Simulation summary

ωB97M-V/SMD//B3LYP-D4 with no outer waters predicts that aqueous [Ru(C6H5N3)(H2O)5]²⁺ (octahedral, singlet, ligand bound by 1 ring N, protonated at ring N; ligand, in any protonation state: benzotriazole) has a HOMO energy of -8.188 eV, a LUMO energy (may be a diffuse state) of 0.204 eV, a continuum solvation energy of -809.1 kJ/mol and a dipole moment (about the center of mass) of 8.51 D.
ωB97M-V/SMD//B3LYP-D4 with no outer waters gives [Si(C6H4O2)2(OH)2]2− in water (octahedral, singlet, ligand bound by 4 phenolic O; ligand, in any protonation state: catecholate) a HOMO energy of -7.276 eV, a LUMO energy (may be a diffuse state) of 1.005 eV, a continuum solvation energy of -750.2 kJ/mol and a dipole moment (about the center of mass) of 7.31 D.
ωB97M-V/SMD//B3LYP-D4 with no outer waters gives aqueous-phase [ReO3(HO2)(H2O2)(H2O)] (distorted octahedral, singlet, ligand bound by 1 O and 1 OH, protonated at O ×2 and coordinated O; ligand, in any protonation state: peroxide) a HOMO energy of -10.563 eV, a LUMO energy (may be a diffuse state) of -0.637 eV, a continuum solvation energy of -145.7 kJ/mol and a dipole moment of 10.27 D.
ωB97M-V/SMD//B3LYP-D4 with no outer waters predicts that aqueous [IrCl(H2O)5]²⁺ (octahedral, singlet) (remark: a structure keeps a stray imaginary mode) has a HOMO energy of -9.918 eV, a LUMO energy (may be a diffuse state) of 0.252 eV, a continuum solvation energy of -992.8 kJ/mol and a dipole moment (about the center of mass) of 10.27 D.
ωB97M-V/SMD//B3LYP-D4 with no outer waters gives [La(NH3)(H2O)7]³⁺(aq) (square antiprismatic, singlet) a HOMO energy of -11.494 eV, a LUMO energy (may be a diffuse state) of 0.189 eV, a continuum solvation energy of -1807.5 kJ/mol and a dipole moment (about the center of mass) of 6.70 D.
ωB97M-V/SMD//B3LYP-D4 with no outer waters predicts that C6H5NO2 dissolved in water (singlet, protonated at ring N; ligand, in any protonation state: picolinate) has a HOMO energy of -10.221 eV, a LUMO energy (may be a diffuse state) of -0.222 eV, a continuum solvation energy of -129.1 kJ/mol and a dipole moment of 16.20 D.
ωB97M-V/SMD//B3LYP-D4 with no outer waters gives the [Cu(H2NSO3)(H2O)5]⁺ cation in water (octahedral, doublet, ligand bound by 1 amide N; ligand, in any protonation state: sulfamate) a HOMO energy of -10.714 eV, a LUMO energy (may be a diffuse state) of -1.065 eV, a continuum solvation energy of -456.1 kJ/mol and a dipole moment (about the center of mass) of 24.36 D.
ωB97M-V/SMD//B3LYP-D4 with no outer waters predicts that aqueous-phase [Au(C5H7O2)(H2O)] (linear, singlet, ligand bound by 1 C; ligand, in any protonation state: acetylacetonate) has a HOMO energy of -9.191 eV, a LUMO energy (may be a diffuse state) of 0.479 eV, a continuum solvation energy of -99.3 kJ/mol and a dipole moment of 11.83 D.
ωB97M-V/SMD//B3LYP-D4 with no outer waters predicts that aqueous [Fe(C2H3N3)(H2O)5]³⁺ (octahedral, sextet, ligand bound by 1 ring N, protonated at ring N; ligand, in any protonation state: 1,2,4-triazole) has a HOMO energy of -11.112 eV, a LUMO energy (may be a diffuse state) of -2.651 eV, a continuum solvation energy of -1774.4 kJ/mol and a dipole moment (about the center of mass) of 8.41 D.
ωB97M-V/SMD//B3LYP-D4 with no outer waters gives aqueous [Ta(C2O4)(OH)4]⁻ (distorted octahedral, singlet, ligand bound by 2 carboxyl O; ligand, in any protonation state: oxalate) a HOMO energy of -10.064 eV, a LUMO energy (may be a diffuse state) of 0.739 eV, a continuum solvation energy of -276.5 kJ/mol and a dipole moment (about the center of mass) of 9.68 D.
ωB97M-V/SMD//B3LYP-D4 with no outer waters predicts that the dication [Ru(NH3)3(OH)(H2O)2]²⁺ in water (octahedral, doublet) has a HOMO energy of -9.223 eV, a LUMO energy (may be a diffuse state) of -0.484 eV, a continuum solvation energy of -899.3 kJ/mol and a dipole moment (about the center of mass) of 9.01 D.
ωB97M-V/SMD//B3LYP-D4 with no outer waters gives the dication [In(C4H4NO2)(H2O)5]²⁺ in water (octahedral, singlet, ligand bound by 1 amide N; ligand, in any protonation state: succinimidate) a HOMO energy of -10.528 eV, a LUMO energy (may be a diffuse state) of 0.024 eV, a continuum solvation energy of -930.5 kJ/mol and a dipole moment (about the center of mass) of 13.58 D.